{"compound": "coesite (SiO2)", "system": "+0.5% biaxial strain in the (010) plane", "method": "DFT (PBEsol)", "energy relative to the unstrained cell [meV/atom]": 0.406, "mean in-plane stress, positive in tension [GPa]": 1.133}
{"compound": "TaCu2In", "space_group": "Fm-3m", "system": "+2% biaxial strain in the (110) plane", "method": "PET-OMat-S (machine-learned potential)", "energy relative to the unstrained cell [meV/atom]": 7.654, "mean in-plane stress, positive in tension [GPa]": 3.760}
{"compound": "zircon-type LuPO4", "space_group": "I41/amd", "system": "+3% uniaxial strain along [001], other dimensions held", "method": "DFT (PBEsol)", "energy relative to the unstrained cell [meV/atom]": 11.35, "uniaxial stress, positive in tension [GPa]": 10.18}
{"compound": "CaPdF6", "space_group": "Fm-3m", "system": "+3% biaxial strain in the (111) plane, other dimensions held", "method": "DFT (PBEsol)", "energy relative to the unstrained cell [meV/atom]": 11.28, "mean in-plane stress, positive in tension [GPa]": 3.175}
{"compound": "ordered CsSnCl2.5I0.5", "space_group": "No. 38", "system": "-2% biaxial strain in the (001) plane", "method": "MACE-MPA-0 (machine-learned potential)", "energy relative to the unstrained cell [meV/atom]": 4.188, "mean in-plane stress, positive in tension [GPa]": -0.892}
{"compound": "2H-Si", "system": "+0.5% uniaxial strain along [0001]", "method": "WC", "energy relative to the unstrained cell [meV/atom]": 0.308, "uniaxial stress, positive in tension [GPa]": 0.963}
{"compound": "MgInGa4S8", "space_group": "F-43m", "system": "-3% uniaxial strain along [111], other dimensions held", "method": "CHGNet 0.3.0 (machine-learned potential)", "energy relative to the unstrained cell [meV/atom]": 5.356, "uniaxial stress, positive in tension [GPa]": -2.668}
{"compound": "wolframite-type ScTaO4", "space_group": "P2/c", "system": "-1% uniaxial strain along [010]", "method": "PET-OMat-S (machine-learned potential)", "energy relative to the unstrained cell [meV/atom]": 0.635, "uniaxial stress, positive in tension [GPa]": -1.713}
{"compound": "Cs2TiSe3", "space_group": "No. 63", "system": "-1% biaxial strain in the (010) plane", "method": "r2SCAN meta-GGA", "energy relative to the unstrained cell [meV/atom]": 0.994, "mean in-plane stress, positive in tension [GPa]": -0.454}
{"compound": "ordered Cd0.25Hg0.5Zn0.25Te", "space_group": "No. 115", "system": "+2% biaxial strain in the (110) plane, other dimensions held", "method": "r2SCAN meta-GGA", "energy relative to the unstrained cell [meV/atom]": 7.271, "mean in-plane stress, positive in tension [GPa]": 1.659}
{"compound": "AgSn2", "space_group": "No. 225", "system": "-0.8% biaxial strain in the (111) plane", "method": "vdW-DF", "energy relative to the unstrained cell [meV/atom]": -0.784, "mean in-plane stress, positive in tension [GPa]": 0.949}
{"compound": "Nb2AsP", "space_group": "Pc", "system": "+1.8% shear strain between [100] and [010]", "method": "PET-OMat-S+D3(BJ) (machine-learned potential)", "energy relative to the unstrained cell [meV/atom]": 1.164, "shear stress [GPa]": 1.248}
{"compound": "NaGaO2", "space_group": "No. 166", "system": "+1% biaxial strain in the (0001) plane", "method": "DFT (PBEsol)", "energy relative to the unstrained cell [meV/atom]": 2.029, "mean in-plane stress, positive in tension [GPa]": 3.371}
{"compound": "Zn3Se2Te", "space_group": "No. 44", "system": "+3% biaxial strain in the (001) plane, other dimensions held", "method": "Stillinger-Weber (force field)", "energy relative to the unstrained cell [meV/atom]": 22.06, "mean in-plane stress, positive in tension [GPa]": 4.453}
{"compound": "BaSi2", "space_group": "No. 191", "system": "-3% biaxial strain in the (11-20) plane", "method": "SevenNet-0 (machine-learned potential)", "energy relative to the unstrained cell [meV/atom]": 6.428, "mean in-plane stress, positive in tension [GPa]": -1.461}
{"compound": "zincblende ZnSe", "space_group": "No. 216", "system": "+1.5% uniaxial strain along [001]", "method": "DFT (PBEsol)", "energy relative to the unstrained cell [meV/atom]": 0.787, "uniaxial stress, positive in tension [GPa]": 0.766}